Computed values

With PBE0-D3(BJ)/SMD//B3LYP-D4, we obtain for the cleavage of the Si–N bond of the silicon nitride cluster model Si(NH2)2(OH)-NHSiH3 by H3PO4 in aqueous solution (3 further explicit waters, etchant at 1 mol/L, associative path) (remark: this method missed its lab check) a G_rel of the reactant complex (RC) at 25 °C, with the infinitely separated reactants set to zero of -23.5 kJ/mol, a G_rel of the 1st TS (Si–O formation with 3-fold H transfer, 25 °C, separated reactants as reference) of -1.6 kJ/mol, a free-energy difference at 25 °C (first intermediate, an adduct, minus separated reactants) of -45.3 kJ/mol, a free energy of the hydrogen-transfer transition state TS2 with respect to the isolated reactants at 25 °C of -14.1 kJ/mol, a relative Gibbs energy of the adduct INT2 (25 °C, separated reactants as zero) of -45.6 kJ/mol and a G(TS3, Si-N breaking) − ΣG(isolated reactants) at 25 °C of -29.3 kJ/mol.

With RPBE + Boltzmann transport, we obtain for CrB-type WB (remark: the same calculation in r2SCAN missed its lab check) a phonon-limited electrical resistivity along a at 673 K of 45.4 μΩ cm, an electrical resistivity due to phonon scattering at 673 K, current along b of 34.7 μΩ cm, a ρ_ph along the c axis at 673 K of 31.9 μΩ cm and an average electrical resistivity over crystal directions at 673 K, phonon scattering only of 36.5 μΩ cm.

With rev-vdW-DF2, we obtain for the PFO/Ru(0001) adsorption system a net Bader charge of the adsorbate of -0.40 e, a work function change upon adsorption at one adsorbate per 1.02 nm² of 0.37 eV and a highest harmonic wavenumber of the adsorbate of 917 cm^-1.

With B3LYP-D4/C-PCM with 12 explicit outer waters, we obtain for [Fe(CH4N2O)(H2O)5]³⁺ dissolved in water (octahedral, sextet, ligand bound by 1 carbonyl O; ligand, in any protonation state: urea) a mean bond length from Fe to the ligand's carbonyl O of 1.970 Å, a mean Fe–O(water) bond distance of 2.046 Å, a no. of H-bonds donated to outer H₂O of 10 and a number of solute–outer water hydrogen bonds with the solute as acceptor of 1.

With r²SCAN+rVV10, we obtain for the etch step *AuF + *F → AuF2(g) (the Au is an adatom, and takes F from the terrace) on Au(111) with 7.7 F per nm² on its terrace (1.16 nm² cell) (remark: not checked against measurements; the open-shell product is less sure) an effective activation energy E_a,eff (largest uphill climb from any state to a later one, desorption included) of 2.20 eV.

With optB88-vdW//r²SCAN+rVV10, we obtain for the reaction [C6H5S]* + MoO2Cl2 → Cl* + [C6H5S]MoO2Cl at a full inhibitor layer of benzenethiol (bound by PhSH + OH* → C6H5S* + H2O; 2.7 per nm²) on amorphous Al2O3 with 7.2 OH per 100 Å² of surface (1.11 nm² cell) (remark: not checked against measurements; one patch of a glass that a learned potential made; the slab has a lower form) a reaction energy from the separated reactants to the adsorbed products of -1.49 eV and a ΔE_r for non-interacting reactants going to non-interacting products of -0.07 eV.

With r²SCAN+rVV10, we obtain for a 5-atom silver nucleus on the clean distorted cubic TaN(100) surface (lowest form found, unreacted with the surface) (remark: this method missed its lab check; a larger cell may hold a lower, longer shape; the slab's magnetism may be an artefact; a soft, vacancy-free slab, unlike the real crystal) an energy gain per atom on clustering of isolated adatoms (positive if clustering is favorable) of 0.44 eV, a binding energy of one atom to the rest of the adsorbed cluster, relative to an isolated adatom (positive if bound) of 0.62 eV, an E/atom above the bulk metal of 0.71 eV, a per-atom atomization energy of the supported cluster, to free atoms and the bare surface of 2.46 eV and a splitting energy into 3-atom + 2-atom adsorbed clusters of 1.03 eV.

With HSE06-D3(BJ)//r²SCAN+rVV10, we obtain for the reaction Ge-O-H* + Hf(NMe2)4 → Ge-O-Hf(NMe2)3* + HNMe2 (next cycle's ligand exchange; following O-H* + GeCl4 → O-GeCl3* + HCl and then O-GeCl3* + H2O → O-GeCl2(OH)* + HCl and then O-GeCl2(OH)* + H2O → O-GeCl(OH)2* + HCl and then O-GeCl(OH)2* + H2O → O-Ge(OH)3* + HCl; the grafted Ge is bonded to one O of the surface) on α-cristobalite SiO2(101) with 4.9 single Si-OH groups per nm² (1.63 nm² cell) (remark: not checked against measurements; includes a rearrangement after desorption; other bonds change too) a desorption energy E_des (gaseous product) of -0.08 eV.

Calculations on Mo(NMe2)4 adsorbed on bare Co(0001) (coverage 0.68 per nm², intact) with vdW-DF2 (remark: the same calculation in r2SCAN+rVV10 missed its lab check) yield a ΔE_ads (negative means binding) of -1.20 eV.

With HSE06, we obtain for a cobalt dopant on a titanium site (Co_{Ti}) in tetragonal PbTiO3 (P4mm) (remark: a further charge may be stable; this method missed its lab check) a q_max (stable charge states) of 0.00 e and a lower end of the stable charge-state range of -2 e.

Calculations on randomly placed interstitial H atoms in Ir (Fm-3m) (5.8 per 100 lattice sites) with PBEsol yield a d_min(H–H) of 2.66 Å, a smallest separation between any hydrogen atom and its nearest iridium neighbour of 1.89 Å and a d_min(Ir–Ir) of 2.64 Å.

With transition-state theory on rev-vdW-DF2//r²SCAN+rVV10, we obtain for H2 adsorbed on amorphous Si3N4 with 4.3 NH2 and 4.3 NH per nm², carrying the product of Ru(chd)(CO)3 → Ru(chd)(CO)2* + CO (1.16 nm² cell) (remark: not checked against measurements; one patch of a glass that a learned potential made; the slab has a lower form) an Arrhenius desorption activation energy of the intact molecule at 250 °C of 0.09 eV, a decadic logarithm of the molecular desorption rate constant in s⁻¹ at 150 °C of 12.1, a decadic logarithm of the molecular desorption rate constant in s⁻¹ at 250 °C of 12.3, a decadic logarithm of the molecular desorption rate constant in s⁻¹ at 350 °C of 12.4 and a decadic logarithm of the molecular desorption rate constant in s⁻¹ at 450 °C of 12.5.

Calculations on the second transition state in the aqueous cleavage of the Si-O bond of Si(OH)3-OSi(OH)3 (a cluster model of SiO2) by water (helped by NH4⁺) (3 further explicit waters, etchant at 1 mol/L, associative path; at this point: H transfer) with B3LYP-D4/C-PCM yield a distance between the central Si and the leaving O of 1.673 Å and a magnitude of the imaginary vibrational frequency of 487 cm^-1.

With DD-RSH-CAM, we obtain for Si on Mo's site in 3R-MoS2 (R3m) a (0/−1) level relative to the valence band maximum of 0.24 eV, a (0/−1) level's depth below the conduction band minimum of 1.15 eV, a (−1/−2) level relative to the valence band maximum of 0.63 eV and a (−1/−2) level's depth below the conduction band minimum of 0.75 eV.

Calculations on an O atom (bonded to 3 In; 3.21 Å from the defect) at an O vacancy (charge +2; the missing O was bonded to 4 In; nearest metals In at 2.2 Å, In at 2.5 Å, In at 2.9 Å, In at 3.0 Å and In at 3.6 Å) in non-crystalline In2O3 with LAK on r²SCAN geometries (remark: such values missed their lab check; a learned potential made the glass; the sign means little, as η is near 1) yield a ¹⁷O C_Q of 4.67 MHz.

Calculations on the gas-phase reaction HN(CH3)2 + Si(OH)3(Si(OH)3) → SiH(OH)3 + Si(OH)3(N(CH3)2) (second reactant: a molecular model of an oxygen vacancy, which is an Si-Si bond; surface modeled: silica) with ωB97M-V//ωB97X-D3(BJ) (remark: not checked against measurements) yield a ΔH of reaction at 298 K of -96.9 kJ/mol, a reaction Gibbs free energy (T = 100 °C, p = 1 bar) of -102.4 kJ/mol, a reaction Gibbs free energy (T = 200 °C, p = 1 bar) of -104.1 kJ/mol, a reaction Gibbs free energy (T = 300 °C, p = 1 bar) of -105.9 kJ/mol and a reaction Gibbs free energy (T = 400 °C, p = 1 bar) of -107.7 kJ/mol.

With r²SCAN with semicore states, we obtain for an O atom (bonded to 2 In and 1 Zn at 1.93 to 2.05 Å) in amorphous InGaZnO4 of low density (5.53 g/cm³) (defect-free, quenched sample 7) (remark: such values missed their lab check; a learned potential made the glass) a ¹⁷O C_Q of 5.61 MHz.

Calculations on a free-standing [0001] nanowire (d = 1.56 nm) of hexagonal MoP (P-6m2) (42 atoms per repeat, as Mo21P21) with RPBE on rescaled r²SCAN geometries (remark: not checked against measurements) yield a per-atom excess energy E_exc vs. bulk (0 K) of 0.475 eV per atom and an effective surface energy γ_eff at 0 K (excess energy per nominal area) of 2.03 J m-2.

With r²SCAN+SOC + Boltzmann transport with a constant relaxation time, we obtain for A15 Mo3Sn (Pm-3n) (r2SCAN structure) (remark: the same calculation in r2SCAN missed its lab check on Hall coefficients for a constant mean free path; the mean Hall coefficient's sign depends on the scattering that is assumed) a weak-field ordinary Hall coefficient at 295 K of 0.963 ×10⁻¹⁰ m³/C.

Calculations on palladium in an interstitial position (Pd_{i}) in orthorhombic ZrO2 (Pca21) with r2SCAN (remark: the spin is unsure; a lower state may be missing) yield a number of unpaired spins in charge state +4 of 0.0, a number of unpaired spins in charge state +2 of 0.0, a number of unpaired spins in charge state +1 of 1, a number of unpaired spins in charge state 0 of 0.0 and a Pd local moment for q = +1 (PAW sphere) of 0.61 Bohr magnetons.

With PBEsol + Boltzmann transport with a constant relaxation time, we obtain for orthorhombic Hf2CuSi4 (Cmcm) (r2SCAN structure, axes c < a < b) (remark: the same calculation in r2SCAN missed its lab check on Hall coefficients for a constant mean free path; a component's sign depends on the scattering that is assumed; so anisotropic that a polycrystal's value can lie far from the mean) an ordinary R_H (B ∥ a, B → 0, 295 K) of 7.87 ×10⁻¹⁰ m³/C, a 295 K ordinary Hall coeff. (low field, B along b, − for electrons, + for holes) of -1.45 ×10⁻¹⁰ m³/C, an ordinary Hall resistivity per unit field ρ_H/B at 295 K for weak B along c (negative for electron-like conduction) of 7.00 ×10⁻¹⁰ m³/C and a direction-averaged ordinary low-field Hall coefficient R_H at 295 K (negative for electrons) of 4.47 ×10⁻¹⁰ m³/C.

With r²SCAN ΔSCF on r²SCAN+rVV10 geometries, we obtain for a surface Ni atom (bonded to H and 5 Si, and to Si of the adsorbate; 0.2 Å above the adsorbate-free surface's top heavy atom) beside intact adsorbed SiH3(NiPr2) on NiSi(010) (clean surface, Pnma indexing, b = shortest axis) (coverage 0.89 per nm²) (remark: its lab check passed, but had no case like this; the thin slab distorts; the surface is metastable, as it has a lower form) an E_B(Ni 2p3/2) − E_B(substrate Ni 2p3/2) of -0.49 eV, a Ni 2p3/2 core-level shift excluding final-state screening, relative to the same line of the substrate of -0.29 eV and a final-state contribution to the Ni 2p3/2 core-level shift relative to the substrate peak of -0.20 eV.

Calculations on the gas-phase ion-pair formation e⁻ + GeMe3(OH) → GeMe3⁺ + OH⁻ + e⁻ with B2GP-PLYP-D3(BJ)//ωB97X-D3(BJ) (remark: not checked against measurements) yield a 0 K thermochemical threshold energy of 9.08 eV.

With r²SCAN+rVV10+SOC, we obtain for Hf-site Zr in free-standing 1T-HfS2 single layer (remark: such values missed their lab check) a (+2/0) level relative to the valence band maximum of -0.76 eV, a (+2/0) level's depth below the conduction band minimum of 2.33 eV and a charge-state transition energy E(+2/0) on the absolute vacuum scale of -7.40 eV.